DFT results

Calculations on tetragonal CrBr₂ [P4₂/mnm] with DFT (r2SCAN) yield a maximum local spin moment of 3.724 μ_B.

With DFT (PBEsol), we obtain for a neutral Ge_Al center in trigonal Y₃IrAl₃SnGe [P3] (27-atom supercell) a DOS within ~0.4 eV of EF of 0.337 states/eV per atom.

With DFT (r2SCAN), we obtain for a neutral V_Bi center (8-fold site) in orthorhombic HfZr₂Ni₄Bi₄ [Fmm2] (33-atom supercell) a total spin magnetic moment of the cell of 0.994 μ_B and a maximum local spin moment of 0.186 μ_B.

Calculations on a rhombohedral Ni₃Fe(112̄0) slab [R3̄m] (slab thickness = 3.7 Å) with hybrid DFT (HSE06) (remark: doubtful: the run may have ended in a false, metastable or unconverged electronic or spin state) yield a vacuum work function of 4.0 eV.

With DFT (r2SCAN), we obtain for the (010) surface of TaNbAu2 [Cmm2] (6.3 Å film) a vacuum work function of 4.4 eV.

With PBEsol+U, we obtain for Sn substituting for V in Ca3V2O8 [C2/m] (1 in 8) a total spin magnetic moment of the cell of 1.002 μ_B and a maximum local spin moment of 0.572 μ_B.

With MACE-MPA-0 (machine-learned potential), we obtain for a neutral V_Ga center (10-fold site) in tetragonal CuGa₅ [I4/mcm] (Cu-rich limit, 24-atom supercell) a formation energy E_f of 0.1 eV.

With r2SCAN+D3(BJ), we obtain for TaSnSe4 [C2/m] (remark: doubtful: the average over energy may be far from the value at the Fermi level itself, and can even change the other way) a DOS within ~0.4 eV of EF of 0.312 states/eV per atom.

Calculations on orthorhombic Cu₂SnTe₃ [Imm2] with PET-OMat-S (machine-learned potential) yield a cell volume per atom of 29 Å³ per atom.

With DFT (r2SCAN), we obtain for a monoclinic FeCr₂S₄(010) slab [C2/m] (slab thickness = 4.7 Å) (remark: doubtful) a DOS within ~0.2 eV of EF of 0.280 states/eV per atom, an electron spin polarization in an energy window around EF of -99.85 % and a maximum local spin moment of 3.414 μ_B.

Calculations on monoclinic ScBiSb₂Se₆ [Cm] with HISS yield a computed minimum direct band gap of 1.489 eV and a hole conductivity effective mass (directional harmonic mean) of 0.493 m_0.

With DD-RSH-CAM, we obtain for a neutral V_Sr center in tetragonal SrTaNO₂ [P4mm] (30-atom supercell) (remark: doubtful) a total spin magnetic moment of the cell of 2 μ_B.

Calculations on a monoclinic B₄P₂AsSb(010) slab [Cm] (slab thickness = 8.4 Å) with BEEF-vdW yield a valence band maximum below the vacuum level of 5.5 eV.

Calculations on a (0001)-oriented film of Rh₂In₃ (about 11 Å thick, with gallium in place of the outermost indium) with DFT (PBEsol) yield an average nearest-neighbor distance of 2.620 Å, a thickness excluding van der Waals radii of 8.756 Å and a minimum distance d_min from a substitution site to any atom in the rest of the slab of 2.487 Å.

Calculations on a (100)-oriented film of Ag₂Sn (about 7 Å thick, with indium in place of the outermost tin) with DFT (r2SCAN) (remark: doubtful) yield a DOS within ~0.2 eV of EF of 0.398 states/eV per atom.

With TASK, we obtain for Cr substituting for Li (3-fold site) in Li2O [Pnma] (1 in 32) a total spin magnetic moment of the cell of 5 μ_B and a maximum local spin moment of 4.506 μ_B.